| Formula | Symmetry | Case | Method | Remark | Result |
|---|---|---|---|---|---|
| ligand-exchange intermediate for NbF5(g) + AlH(CH3)2(g) → NbHF4(g) + Al(CH3)2F(g) | - | singlet state, after bond formation but before bond cleavage | PBE0-D3(BJ)//ωB97X-D3(BJ) | not checked against measurements | ΔH(298 K) relative to separated reactants -131.0 kJ mol⁻¹ |
| the gas-phase reaction Zr(OiPr)4 → ZrH(OiPr)3 + Me2CO | - | - | transition-state theory on r2SCAN-D4//ωB97M-V | not checked against measurements; the saddle lies below the separated products | log10 of the high-pressure-limit rate constant in s⁻¹ at 200 °C -7.5; log10 of the high-pressure-limit rate constant in s⁻¹ at 300 °C -4.0; log10 of the high-pressure-limit rate constant in s⁻¹ at 400 °C -1.5 |
| amorphous 4:2:3 indium-gallium-zinc oxide | - | O atom (bonded to 1 In, 1 Ga and 1 Zn; 3.36 Å from the defect) at an O vacancy holding one H (charge +1; as H on metal; the missing O was bonded to 2 In and 2 Zn; nearest metals In at 2.0 Å, Zn at 2.2 Å, In at 2.3 Å, Zn at 2.6 Å and In at 3.4 Å) | r2SCAN | not checked against measurements; a learned potential made the glass; without the cell's charged background, about 0.2 eV higher per unit of positive charge; with the core hole its sign may differ | ΔEB(O 1s, initial state) with respect to the pristine-film O average -0.28 eV; O 1s BE shift (initial state only, same atom, defective minus pristine) 0.11 eV |
| reactant complex (RC) for the ligand-exchange reaction Ga(CH3)3 + SiH3N(CH3)2 → Ga(N(CH3)2)(CH3)2 + SiH3CH3 in the gas phase | - | calculated as a singlet | ωB97X-D3(BJ) | - | separation of the silicon and carbon atoms between which the reaction forms a bond 3.35 Å; Mayer bond order for the silicon–carbon bond established in the course of the reaction 0.03 |
| monoclinic HfO2 | - | Al-on-Hf substitution complexed with a N-on-O substitution, charge -1, spin 1/2, on the O site with 3 Hf at a mean 2.08 Å, about C1 symmetry, nucleus: Hf with 6 O at 2.04 to 2.27 Å and 1 N at 2.20 Å, 2.2 Å from the atom with the most spin | HSE06 | this charge is never the stable one; the isotropic part lacks core polarization | A_iso(¹⁷⁷Hf) -23.9 MHz; dipolar ¹⁷⁷Hf hyperfine coupling constant T (A∥ = a_iso + 2T) -0.73 MHz |
| hexagonal La2O3 | P-3m1 | interstitial H complexed with an O interstitial, global-minimum configuration found for each charge state | HSE06 | the same atoms are lower as another defect; the pair may not be bound; the supercell may bias an open shell's anisotropy; not checked against measurements | biaxial strain coefficient of the formation energy ((001) plane, tensile strain positive) in charge state +2, Fermi energy at the valence-band maximum -156 meV/%; dE_f/dε for uniaxial stress ∥ [100] (ε > 0 in tension, q = +2, EF = E_VBM, min. over orientations) -44 meV/%; max. dE_f/dε over orientations (uniaxial stress ∥ [100], tensile ε > 0, q = +2, EF = E_VBM) -8 meV/% |
| Cd + Os system (two neutral atoms in free space) | - | head-on approach along the lowest potential curve found, at the stated c.m. energy | scalar-relativistic MP2 | not checked against measurements; lacks spin-orbit coupling, which matters here | closest-approach distance at 1 eV 2.207 Å; closest-approach distance at 3 eV 2.037 Å; closest-approach distance at 10 eV 1.791 Å; closest-approach distance at 30 eV 1.521 Å; closest-approach distance at 100 eV 1.232 Å |
| neutral hydrolysis of the Si-O bond in the silicon oxynitride cluster model Si(NHSiH3)2(OH)-OSiH3 in water | - | 3 additional explicit water molecules, pure water, associative mechanism | ωB97M-V/SMD//B3LYP-D4 | this method missed its lab check | ΔG‡(25 °C, largest rise from reactants or any earlier minimum) 87.1 kJ mol⁻¹; log10 of the Eyring rate constant per bond (s⁻¹) in pure water at 25 °C -2.5 |
| wurtzite GaN co-doped with Zn (25% of cation sites) and Zr (25% of cation sites) | - | stress-free, Ga24Zn12Zr12N48 SQS supercell, one configuration | PBEsol | not checked against measurements | low-frequency dielectric constant for E ⊥ c, clamped cell 12.71; ε∥(0) for E ∥ c at fixed strain 24.59 |
| bare GaSb(110) | - | surface Ga atom (bonded to 3 Sb; 0.8 Å below the surface's top heavy atom; one of 6 alike) | PBEsol ΔSCF on r2SCAN+rVV10 geometries | the substrate's Ga line converged slowly; less sure, as electrons probably drifted into a level that the hole pulls down | ΔBE(Ga 2p3/2) vs. the substrate peak 0.19 eV |
| amorphous In-Ga-Zn oxide (In:Ga:Zn = 2:3:1) | - | O atom (neighbours Ga at 1.88 Å (which has 5 O), Ga at 1.89 Å (4 O), Zn at 2.10 Å (4 O), Zn at 2.12 Å (6 O)), defect-free, quenched sample 1 | LAK ΔSCF on r2SCAN geometries | not checked against measurements; a learned potential made the glass | ΔBE(O 1s) relative to the O mean in the defect-free film -0.11 eV |
| NiCl2(10-14) | - | reaction Ni* + Cl* + Htfac(g) → Ni(tfac)* + HCl(g) (tfac = trifluoroacetylacetonate) at a top Ni atom (originally bonded to 5 Cl), lateral cell area of 1.44 nm² | HSE06-D3(BJ)//r2SCAN+rVV10 | not checked against measurements | reaction energy for uptake of the ligand 0.32 eV |
| amorphous Si3N4, surface groups: 4.3 NH2/nm² + 4.3 NH/nm² | - | reaction [C2H3O2]* + Ru(dmbd)(CO)3 → [C2H3O2]Ru(dmbd)(CO)2* + CO (Ru(dmbd)(CO)3 = tricarbonyl(2,3-dimethylbutadiene)ruthenium) at a full inhibitor layer of acetic acid (bound by AcOH + NH2* → C2H3O2* + NH3; 4.3 per nm²), less one molecule per cell,, surface cell area 1.16 nm², p = 10 Pa | transition-state theory on optB88-vdW//r2SCAN+rVV10 | not checked against measurements; an unconfirmed saddle; its edge-sharing tetrahedra may be unusually reactive; one patch of a glass that a learned potential made; the slab has a lower form; with estimated vibrations | log k (base 10, k in s⁻¹) for the surface reaction from the adsorbed state at 250 °C -5.2 |
| SiC | P6_3mc | B_C at the C core of the basal-plane 30° Shockley partial dislocation, 4H polytype, Burgers vector 1/3⟨1-100⟩, line along ⟨11-20⟩, glide plane (0001), core structure: glide set, with its core atoms paired along the line, one defect per 12.3 Å of line | HSE06 on r2SCAN geometries | not checked against measurements | equilibrium charge state q at the dislocation core for EF = E_VBM + Eg/2 -1 e; most stable charge state in the bulk with the Fermi level at mid-gap -1 e; charge transition level ε(+1/0) at the dislocation core, relative to the bulk VBM 0.83 eV; charge transition level ε(0/-1) at the dislocation core, relative to the bulk VBM 1.23 eV; Fermi level above the bulk VBM at which the defect in the bulk changes between charge states +1 and 0 0.01 eV; Fermi level above the bulk VBM at which the defect in the bulk changes between charge states 0 and -1 0.59 eV |
| gas-phase dissociative ionization e⁻ + BEtCl2 → BEtCl + Cl⁺ + 2 e⁻ | - | - | PBE0-D3(BJ)//ωB97X-D3(BJ) | not checked against measurements | thermodynamic threshold (T = 0 K) 18.13 eV |
| HfZrO4 | Pc | vacancy of Hf, polar orthorhombic phase, Hf and Zr in alternate (001) planes, charge -1, spin 1/2, about C1 symmetry, nucleus: Zr with 7 O at 2.05 to 2.33 Å, 4.18 Å from the atom with the most spin | r2SCAN on HSE06 geometries | the state is in doubt; the isotropic part is numerically unsure by about 3 MHz; the isotropic part lacks core polarization; in a test radical the isotropic part was over 25% off the all-electron value | ⁹¹Zr isotropic hyperfine coupling constant -1.07 MHz |
| RuAl(110) (clean surface) | - | N atom (bonded to 2 C and Zr, and to Ru of the surface; one of 2 alike) of intact adsorbed ZrCp(NMe2)3, coverage = 1.00/nm2 | RPBE ΔSCF on r2SCAN+rVV10 geometries | its lab check passed, but had no case like this | Fermi-referenced N 1s XPS binding energy calibrated to a single measured peak 398.69 eV |
| Pd15P2 | R-3 | r2SCAN-relaxed structure | r2SCAN+SOC + Boltzmann transport with a constant relaxation time | the same calculation in r2SCAN missed its lab check on Hall coefficients for a constant mean free path; the mean Hall coefficient's sign depends on the scattering that is assumed | ordinary Hall coefficient R0 at 295 K in a weak field parallel to a (negative for electron-like carriers) -6.39 ×10⁻¹⁰ m³/C; weak-field ordinary Hall constant at 295 K for a c-axis field (positive if hole-like) -5.33 ×10⁻¹⁰ m³/C; ordinary Hall effect (OHE) coefficient averaged over orientations at 295 K (weak field, negative for electrons) -6.04 ×10⁻¹⁰ m³/C |
| CH2NH adsorbed on Ru(10-11) | - | - | rev-vdW-DF2 | - | d_min(C–Ru), adsorbate C to surface Ru 2.14 Å; d_min(H–Ru), adsorbate H to surface Ru 1.89 Å; d_min(N–Ru), adsorbate N to surface Ru 2.08 Å; max. C-H bond length (adsorbate) 1.19 Å; r(C–N) within the adsorbate 1.44 Å; r(N–H) within the adsorbate 1.03 Å |
| the aqueous equilibrium [Cr(NH3)3(H2O)3]³⁺ + NH3 ⇌ [Cr(NH3)4(H2O)2]³⁺ + H2O | - | - | r2SCAN-D4/SMD//B3LYP-D4 with no outer waters | the same calculation in ωB97M-V/SMD missed its lab check; the method's mean absolute error on like measurements is 8.8 log units | log₁₀ K_bind (25 °C) 6.5 |
| an adlayer of atomic F on Si-terminated NiSi2(111) | - | 1.15 nm² cell | r2SCAN+rVV10//rev-vdW-DF2 | not checked against measurements | average formation energy per adsorbed species at 0.9 per square nanometre, relative to F2 in the gas phase -4.49 eV; average formation energy per adsorbed species at 2.6 per square nanometre, relative to F2 in the gas phase -4.46 eV; average formation energy per adsorbed species at 5.2 per square nanometre, relative to F2 in the gas phase -4.32 eV; average formation energy per adsorbed species at 7.8 per square nanometre, relative to F2 in the gas phase -4.24 eV |
| amorphous 3:1:1 indium-gallium-zinc oxide | - | 14 Zn atoms, no defects, quench #1 | HSE06 on r2SCAN geometries | such values missed their lab check; a learned potential made the glass | mean absolute C_Q(⁶⁷Zn) (all sites) 23.1 MHz; mean absolute ⁶⁷Zn quadrupolar coupling constant C_Q over the 10 sites coordinated by 4 O atoms 21.0 MHz; mean absolute ⁶⁷Zn quadrupolar coupling constant C_Q over the 3 sites coordinated by 5 O atoms 22.7 MHz |
| phosphosilicate glass (PSG) with P:Si = 1:8 (Si32P4O74 model) | - | one Kr atom | PBE0-D3(BJ) on r2SCAN+rVV10 geometries | not checked against measurements; the glass is a bond-switching model | E_sol (most stable site, vs. free gas, < 0 if bound, median of 5 cells) -0.22 eV |
| gas-phase dissociation HfCp(OH)3⁻ → Hf(OH)3 + Cp⁻ | - | - | ωB97M-V//ωB97X-D3(BJ) | not checked against measurements; the ion is at best metastable | 0 K dissociation energy 1.60 eV |